DFT results

compound	symmetry	case	lab value	theory	remark	result
rhombohedral GeBi6Te10	R-3m	-3.6% biaxial strain in the (0001) plane	-	HSE06+D3(BJ)	-	calculated E_g^dir 1.236 eV
tetragonal FeSiAl	I4mm	-	-	r2SCAN	-	volume per atom 12.1 A^3/atom
cubic sodium tantalum oxide	-	-	NaTaO3 (perovskite, Pnma): band gap = 4.0 eV (powder, solid-state synthesis at 850 °C)	PBEsol	-	calculated E_g^dir 3.014 eV
cubic BaCaTaNbO6	F-43m	+3% uniaxial strain along [001]	-	HSE06	-	volume per atom 13.4 A^3/atom
rhombohedral Hf3W2C2N3	R3m	-	-	MS-B86bl	doubtful: it includes the strain energy of another functional's geometry	formation energy per atom -0.72 eV/atom
tetragonal Ti5Al4	I4/mmm	-	-	PBEsol	-	volume per atom 16.0 A^3/atom
CH7N7O4	Pc	at 2 GPa	-	LDA	-	calculated E_g^dir 1.880 eV
ZrTiN2	C2	-4.5% biaxial strain in the (010) plane	-	vdW-DF2	-	calculated band gap 0.00 eV